Compound, Space group, Case, Method, Remark, Result
"bixbyite-phase In₂O₃(111) after hydroxylation, with 3.4 OH/nm² in bridging positions", -, "Cl atom (bonded to In of the surface; accepting an H bond from O) of reacted HCl (split into Cl (on In) and H (on O)), coverage 0.56 per nm²", r2SCAN on r2SCAN+rVV10 geometries, other products may be lower, "initial-state Bader charge of Cl (no core hole) -0.70 e; QTAIM charge of Cl in the presence of the core hole, including the hole's charge 0.02 e; ΔN_Bader of the adsorbate (core-hole state minus ground state, overestimates charge transfer) 0.28"
unsupported ML h-BN, -, "one impact of a neutral 25 eV Xe atom, incident along the normal, aimed at a point 0.1 Å from the highest B atom, on a line that passes 0.10 Å from B at the top and 1.38 Å from N at the top, slab at 0 K", r2SCAN molecular dynamics, "not checked against measurements; one trajectory, not a mean", final number of broken substrate bonds 0.00
interstitial H near the interface of SiO2 on the polar faces of 4H-SiC (model 3), -, "1.2 Å into the amorphous SiO2 from interface 1, the Si face, (0001), of 4H-SiC against SiO2, bonded to 1 C at charge +1, bonded to 1 Si at charge -1", DFT-HSE06, one site in one model, "net spin polarization N↑ − N↓ in charge state +1 0.00 μ_B; H–C bond length, the shortest bond of the H atom, in charge state +1 1.100 angstrom; IAO partial charge on H (charge state +1) 0.17 e"
anatase titanium dioxide, "I4₁/amd, No. 141", "Co substituting for Ti (CoTi), charge +1, spin 1, about Cs symmetry, nucleus: O with 3 Ti at 1.92 to 1.99 Å, 4.22 Å from the atom with the most spin, mean of 2 alike", DD-PBE0 on HSE06 geometries, "a lower, rearranged state exists", ¹⁷O Fermi contact term -2.84 MHz; anisotropic part b of the ¹⁷O hyperfine interaction (A∥ = a_iso + 2b) -2.61 MHz; ¹⁷O quadrupolar coupling constant C_Q -1.11 MHz; N↑ − N↓ in the atom's Voronoi cell 0.029 electrons
H interstitial in amorphous In-Ga-Sn-Zn-O with atomic ratio In:Ga:Sn:Zn = 2:1:1:2, -, 145-atom sample no. 1, DFT-HSE06, a learned potential made the glass; not checked against measurements; the RPA puts such levels lower in energy, "+1/-1 charge-state transition level measured downward from the CBM (each charge at its preferred site, non-hydride configurations excluded at -1) -1.21 eV; depth of the thermodynamic transition level ε(+1/-1) below the CBM, using the most stable site for each charge -0.88 eV"
reaction Al(EtCp)Cl2* → Al(EtCp)Cl* + Cl* on Al/Ru-terminated RuAl(110), -, -, RPBE//rev-vdW-DF2, "this method puts whole depositions too far uphill; an adsorbate's ring lies on the surface, and has nearly left its metal", "surface reaction energy ΔE, each adsorbate in its own cell 0.12 eV"
"amorphous multicomponent oxide with In, Ga and Zn cations in a mole ratio of 2:3:1", -, "Ga atom (neighbours O at 1.79, 1.81 and 1.90 Å; H at 1.69 Å; nearest metal Ga at 3.11 Å; 1.69 Å from the defect) at an O vacancy holding two H (charge +2; as one H on metal and a hydroxyl; the missing O was bonded to 2 In and 1 Ga; nearest metals Ga at 1.8 Å, In at 2.1 Å, In at 2.5 Å, Ga at 2.9 Å and Zn at 3.1 Å)", HSE06 ΔSCF on r2SCAN geometries, "not checked against measurements; a learned potential made the glass; without the cell's charged background, about 0.2 eV higher per unit of positive charge", ΔBE(Ga 2p) relative to the Ga mean in the defect-free film 0.59 eV
gaseous PS, -, name: phosphorus monosulfide, G0W0@ωB97X-D3(BJ)//ωB97X-D3(BJ), not checked against measurements, "IE of occupied level 7, numbered from the top with degenerate levels merged 16.8 eV; IE of occupied level 8, numbered from the top with degenerate levels merged 17.6 eV; IE of occupied level 9, numbered from the top with degenerate levels merged 23.6 eV"
"P42/nmc tetragonal Hf₀.₅Zr₀.₅O₂, Ag on 6.25% of cation sites, compensating O vacancies on 4.69% of O sites", -, "stress-free, one quasi-random Hf15Zr15Ag2O61 cell", r2SCAN+rVV10, "the tetragonal cell is distorted, and is tetragonal only on average", mass density 8.104 g/cm3; effective polar phonon frequency 262 1/cm
baddeleyite (zirconia), -, "Y-vacancy pair (YZr–VO), charge 0, spin 1/2, on the O site with 3 Zr at a mean 2.09 Å, about C1 symmetry, nucleus: Zr with 7 O at 2.06 to 2.27 Å, 3.4 Å from the atom with the most spin", r2SCAN on HSE06 geometries, -, N↑ − N↓ in the atom's Voronoi cell 0.007 electrons
α-cristobalite SiO₂(101) with a single-silanol density of 4.9 nm⁻², -, "reaction In-O-H* + GaMe3 → In-O-GaMe2* + CH4 (next cycle's ligand exchange; following O-H* + InMe3 → O-InMe2* + CH4 and then O-InMe2* + H2O → O-InMe(OH)* + CH4 and then O-InMe(OH)* + H2O → O-In(OH)2* + CH4; the grafted In is bonded to one O and one OH of the surface), 1.63 nm² cell", HSE06-D3(BJ)//r2SCAN+rVV10, r2SCAN+rVV10 missed its lab check on barriers; a barrierless path may exist; a higher saddle may lie on the way; the saddle covers only a later part of the step; the starting surface has a lower form, activation barrier from the start of the path 1.75 eV; transition-state energy relative to the separated reactants -0.28 eV
tetragonal lead titanate, "P4mm, No. 99", Co in an interstitial position (Coᵢ), DFT-r2SCAN, -, "Q_Bader(Co), q = 0 0.60 e"
wurtzite Al0.75Sc0.25N with O on 6.25% of the anion sites and compensating vacancies on 2.08% of the cation sites, -, "(0001) film at -2% biaxial strain, one quasi-random Al35Sc12N45O3 cell, uniform polarization reversal through the layered hexagonal structure", r2SCAN+rVV10, -, volume per cation site at the transition state 19.76 Å^3; axial ratio c/a at the transition state 1.451; calculated E_gap (at the transition state) 2.31 eV
Si(OH)₃-Ge(SiH₃)₃(aq), -, before any attack on the bond shown by the dash, B3LYP-D4/C-PCM, -, Si–Ge distance to the leaving group 2.378 angstrom
fluorinated m-HfO₂(-111) slab with 18.3 F atoms per nm² of surface, -, "surface Hf atom (bonded to 3 O and 4 F, and to O of the adsorbate; 2.1 Å below the adsorbate-free surface's top heavy atom) beside intact adsorbed H2O, coverage 0.76 per nm²", r2SCAN ΔSCF on r2SCAN+rVV10 geometries, "its lab check passed, but had no case like this; the surface is metastable, as it has a lower form; its calibration, in a metal, may not carry over; a bond of the surface opens; less sure for a transition metal in a compound", "Hf 4f7/2 binding energy (referenced to the vacuum level of the adsorbate-free surface, calibrated to one measured line) 24.90 eV"
"Si(100)-(2×1), with one Cl on each dimer atom", -, "surface Si atom (bonded to Cl and 2 Si, and to O of the adsorbate; 1.9 Å below the adsorbate-free surface's top heavy atom) beside reacted HCHO (inserted into a surface Si-Si bond), coverage 0.85 per nm²", HSE06 ΔSCF on r2SCAN+rVV10 geometries, other products may be lower, "Si 2p3/2 binding energy (referenced to the vacuum level of the adsorbate-free surface, calibrated to one measured line) 106.58 eV; Si 2p3/2 binding energy shift relative to the substrate peak 1.51 eV"
a single Co adatom on one layer of pseudomorphic Pt on Ir(111), -, -, RPBE, the same calculation in r2SCAN+rVV10 missed its lab check on metal adatoms; the added element's arrangement is assumed, "E_ads (vs. isolated atom, negative = bound) -2.896 eV"
aqueous reaction of water with the SiO₂ model cluster Si(OSiH₃)(OH)₂-OH that breaks the Si–O bond, -, "3 further explicit waters, in pure water, associative path", ωB97M-V/SMD//B3LYP-D4, this method missed its lab check, electronic energy of the reactant complex relative to the isolated reactants -39.5 kJ mol⁻¹; electronic energy of the first transition state (Si-O bond formation) relative to the separated reactants -6.9 kJ mol⁻¹; electronic energy of adduct IM1 with respect to the separated reactants -10.3 kJ mol⁻¹; electronic energy of TS2 (2 H transfers) relative to the separated reactants 20.3 kJ mol⁻¹; INT2 (adduct) electronic energy relative to infinitely separated reactants 15.4 kJ mol⁻¹; electronic energy of TS3 (2 H transfers) relative to the separated reactants 22.3 kJ mol⁻¹
"SnO₂(110) (rutile, P4_2/mnm, clean surface)", -, "etch step ClF3(g) → ClF2 (on 1 O) + F (on 1 Sn) (ClF3 breaking its Cl-F bond), 1.29 nm² cell", HSE06-D3(BJ)//r2SCAN+rVV10, not checked against measurements; sensitive to the slab's thickness, reactant adsorption energy (negative if bound) -0.97 eV; relative energy of the product (separated reactants = 0) -2.23 eV
Ta, Im-3m, "Co on Ta's site at the coherent twin boundary on (112), after sliding sideways from the ideal structure", DFT-r2SCAN, not checked against measurements, "E_seg at the site nearest the fault plane, negative for binding 0.148 eV; ΔE_seg (most favorable site near the fault, negative = segregation favored) -0.035 eV"
C, Fd-3m, "Na on C's site, net spin 2 μB at charge +1 and 3 μB at charge 0, in a metastable form at charge +1", DD-r2SCAN, may be a broken-symmetry spin state; such values missed their lab check, "energy released on relaxing charge state +1 from the equilibrium geometry of charge state 0 to its own 0.06 eV; Huang–Rhys factor for lattice relaxation after the charge-state change 0 → +1, evaluated in charge state +1 0.72; effective mode energy in charge state +1, one-dimensional +1/0 configuration coordinate 86 meV; energy released on relaxing charge state 0 from the equilibrium geometry of charge state +1 to its own 0.06 eV; Huang–Rhys factor for lattice relaxation after the charge-state change +1 → 0, evaluated in charge state 0 0.70; effective mode energy in charge state 0, one-dimensional +1/0 configuration coordinate 85 meV"
wurtzite GaN, P63mc, "Rh on Ga's site, charge +1, spin 1/2, about C1 symmetry, nucleus: Ga with 4 N at 1.93 to 1.99 Å, 3.24 Å from the atom with the most spin", r2SCAN on HSE06 geometries, -, ⁶⁹Ga quadrupole coupling constant 13.5 MHz; N↑ − N↓ in the atom's Voronoi cell 0.005 electrons
GaP, F-43m, "Si on Ga's site at the Ga core of the 30° Shockley partial, Burgers vector 1/6⟨112⟩, line along ⟨110⟩, glide plane (111), core structure: glide set, with its core atoms paired along the line, one defect per 15.4 Å of line", DFT-r2SCAN, -, "nearest-neighbor distance of Si at the dislocation core, charge state +1 2.25 angstrom; Loewdin partial charge of the silicon atom at the dislocation core, for overall defect charge +1 0.31 e; distance of the lowest-energy site from the dislocation core centre, charge state +1 0.8 angstrom; excess Voronoi cell volume in the defect-free core at its preferred segregation site (charge state +1) 1.9 %"
amorphous Ga-Zn-O with Ga:Zn = 1:2, -, "O atom (bonded to 1 Ga and 3 Zn at 1.88 to 2.17 Å), defect-free, quenched sample 3", DFT-r2SCAN, such values missed their lab check; a learned potential made the glass, ¹⁷O QCC (C_Q) 4.88 MHz; EFG asymmetry parameter η 0.35
O interstitial defect near the interface between SiO₂ and the underlying Si₃N₄, -, "5.8 Å into the amorphous SiO2 from interface 1, bonded to 1 O + 1 Si at charge 0, bonded to 2 Si at charge -2, Fermi level at the VBM of amorphous Si3N4, against O2 molecules", HISS, one site in one model; the defect moves or rebonds away from this site; its depth differs with its charge; not checked against measurements, E^f (q = -2) 3.40 eV
reaction Ti(N(CH3)2)3(Cp)* → Ti(CH3NCH2)(N(CH3)2)2(Cp)* + H* on Si-terminated C54-TiSi2(111) precovered with 13.2 H per nm², -, 1.82 nm² cell, rev-vdW-DF2, "this method missed its lab check on clean surfaces' barriers; the layer has a lower arrangement that the search missed; the surface itself rearranges; counts from the reactant's rearranged layer; the top may be too high, as its layer is in a higher form than the reactant's; the search may have missed a lower arrangement of the layer; may include a further rebuilding of the surface; no saddle, and the path may rise further", "maximum energy along the proposed reaction path, relative to the gas-phase reactant 0.39 eV"
polar orthorhombic (Pca21) Hf0.5Zr0.5O2 with La on 6.25% of the cation sites and Ta on 6.25% of the cation sites, -, "(001) film at -2% biaxial strain, one quasi-random Hf14Zr14La2Ta2O64 cell, lowest unconstrained path found for polarization reversal in 32 formula units", r2SCAN+rVV10, not checked against measurements, switching barrier E_b 29.5 meV per formula unit
alpha-tellurium dioxide, -, Bi substituting for Te (BiTe), r2SCAN with HSE06 band edges, a charge may not be stable; a further charge may be stable; this method missed its lab check, q_max (stable charge states) 1 e; lower limit of the stable charge states -1 e
the reaction CoH* + H* → Co* + H2* on Co/Si-terminated CoSi2(110), -, -, harmonic transition-state theory on rev-vdW-DF2, "this method missed its lab check on barriers; only an estimate, as no saddle converged", "lg(k_f/s⁻¹) at 200 °C, site-normalised, unit coverages 9.5; lg(k_f/s⁻¹) at 300 °C, site-normalised, unit coverages 10.2; lg(k_f/s⁻¹) at 400 °C, site-normalised, unit coverages 10.6; log10 of the reverse reaction rate per site in s⁻¹ at unit coverages and 300 °C 10.4"
pristine Ru(0001), -, "gain peak (mostly the umbrella of CH3 bonded to N) in the infrared difference spectrum (after less before, reacting groups only, field normal to the surface, 20 cm-1 line width) of the step Ta(NMe2)5 → Ta(NMe2)4* + NMe2*, 1.0 nm² cell", r2SCAN+rVV10, such values missed their lab check in r2SCAN+rVV10; the product may have lower forms, band position (harmonic approximation) 1451 1/cm
P solute at a Σ27 [1-10](115) symmetric tilt GB in FCC Cu, -, "substituting for Cu 1.0 Å from the boundary plane, one solute atom per 1.00 nm²", DFT-r2SCAN, this method missed its lab check, energy of the segregated solute minus that of the solute on a substitutional site in bulk Cu -0.24 eV
Sn–O bond cleavage in Sn(OH)F₂-OSn(OH)₃ (a cluster model of SnO₂) by HF together with H₃O⁺ in aqueous solution, -, "3 further explicit waters, etchant at 1 mol/L, its parts already together, a path on which the metal first binds the new group", ωB97M-V/SMD//B3LYP-D4, "this method missed its lab check; includes the metal's uptake of water; the metal may hold too few waters; forms with a further bridge, which can be much lower, were left out", "electronic energy of the reactant complex relative to the isolated reactants -238.6 kJ mol⁻¹; ΔE_el of the intermediate vs. separated reactants (scissile bond intact, new non-aqua ligand on the metal) -271.5 kJ mol⁻¹; electronic energy ΔE of the second TS (rupture of the Sn–O bond) measured from the separated reactants -210.1 kJ mol⁻¹; E_elec(PC) rel. to isolated reactants -244.9 kJ mol⁻¹"